HSE06 hybrid DFT run on amorphous tin zinc oxide with Sn:Zn = 1:1 (remark: a learned potential made the glass; not checked against measurements) finished: mean electron effective mass = 0.248 m_e
PBE0-D3(BJ)//ωB97X-D3(BJ) run on gaseous InFCl, name: chlorofluoroindium (remark: not checked against measurements) finished: vertical ionization energy = 9.58 eV, adiabatic ionization energy = 8.54 eV, vertical electron affinity = 2.64 eV, adiabatic electron affinity = 3.15 eV, anion vertical detachment energy = 3.53 eV
ωB97M-V//ωB97X-D3(BJ) run on exchange reaction RhCl3(g) + Al(C2H5)3(g) → Rh(C2H5)Cl2(g) + Al(C2H5)2Cl(g) (remark: not checked against measurements; a ground state's spin is unsure) finished: transition-state enthalpy at 298 K (relative to the separated reactants, singlet path, step 2 of 2) = -242.8 kJ/mol
HSE06 hybrid DFT run on Si dangling bond (backed by three N) with added Cl near the interface of SiO2 on Si3N4, z = 6.8 Å into amorphous Si3N4, with z = 0 at interface 1 (remark: one site in one model; this method missed its lab check) finished: isotropic N-14 hyperfine coupling of the atom with the most spin (charge state +1) = 38.7 MHz
PBEsol ΔSCF on r2SCAN+rVV10 geometries run on α-cristobalite SiO2(101) with 4.9 single silanols per nm², N atom (in C6H18HfN3; bonded to 2 H and Hf; accepting an H bond from O) of the adsorbed product of the step O-Hf(NEtMe)3* + NH3 → O-Hf(NH2)(NEtMe)2* + HNEtMe (earlier: Hf(NEtMe)4 binds at O-H and loses NEtMe as HNEtMe), coverage 0.61 per nm² (remark: not checked against measurements; the product may have lower forms) finished: core-level N 1s binding-energy shift (relative to N bonded to 3 H in gaseous NH3) = -2.04 eV
HSE06 + Boltzmann transport with a constant mean free path run on BaAl2Si2 (Pnma), r2SCAN structure, axes b < a < c (remark: not checked against measurements; its Fermi surface is small, so slight doping could change this greatly) finished: transverse orbital magnetoresistance Δρ/ρ (averaged over three axes, with field times mean free path at 100 T nm) = 4.6 %, transverse orbital magnetoresistance Δρ/ρ (averaged over three axes, with field times mean free path at 1000 T nm) = 260 %, longitudinal orbital magnetoresistance Δρ/ρ (averaged over three axes, with field times mean free path at 100 T nm) = 0.50 %, longitudinal orbital magnetoresistance Δρ/ρ (averaged over three axes, with field times mean free path at 1000 T nm) = 4.7 %
r2SCAN-D4/SMD//B3LYP-D4 with no outer waters run on aqueous conversion of [CeF(OH)(H2O)6]²⁺ (square antiprismatic, singlet) to [CeF(OH)(H2O)7]²⁺ (tricapped trigonal prismatic, singlet), balanced with H2O(l) (remark: not checked against measurements) finished: standard Gibbs energy change at 25 °C = 11.7 kJ/mol
a collision-limit estimate on r2SCAN-D4//PBE0-D3(BJ) run on gas-phase reaction RuCpMe(CO)2 → RuMe(CO)2 + Cp (remark: not checked against measurements) finished: log10 of an upper bound on the high-pressure rate constant in s⁻¹ (200 °C) = -22.6, log10 of an upper bound on the high-pressure rate constant in s⁻¹ (300 °C) = -15.0, log10 of an upper bound on the high-pressure rate constant in s⁻¹ (400 °C) = -9.6
HISS + one-dimensional multiphonon theory with HSE06 coupling run on monoclinic hafnia (P21/c), H in an interstitial position complexed with a Zr-on-Hf substitution, M_tot = 1 μ_B at q = 0, M_tot = 0 μ_B at q = -1, metastable state at q = 0 (remark: one charge is never the lowest (negative U); one vibration describes it poorly; the host also self-traps holes; other routes probably dominate; near or past the s-wave limit, so it only shows fast capture; depends on where the coupling is taken; such values missed their lab check badly, and real capture can be far faster) finished: direct multiphonon capture cross-section at 300 K (hole capture at charge -1) = 1.4e-17 cm²
binary-encounter-Bethe (BEB) theory on Hartree-Fock orbitals with an ωB97M-V threshold run on gaseous Ti(NH2)4, name: tetraamidotitanium (remark: not checked against measurements; Hartree-Fock's electronic state may differ from DFT's) finished: electron-impact ionization rate coefficient (Maxwellian electrons, kT = 2 eV) = 5.4e-16 m³/s, electron-impact ionization rate coefficient (Maxwellian electrons, kT = 3 eV) = 3.7e-15 m³/s, electron-impact ionization rate coefficient (Maxwellian electrons, kT = 5 eV) = 2.1e-14 m³/s, electron-impact ionization rate coefficient (Maxwellian electrons, kT = 10 eV) = 1e-13 m³/s
harmonic transition-state theory on optB88-vdW//rev-vdW-DF2 run on transfer of one hydrogen atom from N2H4* to the surface, leaving NH2NH*, on Ru(0001) initially covered with 1.3 EtCp groups/nm², periodic surface cell of 1.59 square nanometres (remark: the same calculation in rev-vdW-DF2 missed its lab check on clean surfaces' barriers; any barrier to entering the layer is left out) finished: log10 of the reaction probability per collision from the gas (300 °C, if the layer doesn't block it) = 0.0
r2SCAN+rVV10 run on monoclinic HfO2 (P21/c) with uncompensated O vacancies on 3.12% of O sites, clamping: polar-phase (111) plane at 0% biaxial strain, orientation: lowest in energy for this phase, cell: Hf32O62 (remark: the monoclinic phase is strongly distorted) finished: volume per cation site = 34.78 Å³, mean in-plane stress (positive if tensile) = 3.2 GPa